Q: What does r2SCAN+rVV10 give for the (0001) facet of MoSe₂ (P-6m2)?
A: The VBM depth below vacuum is 5.6 eV.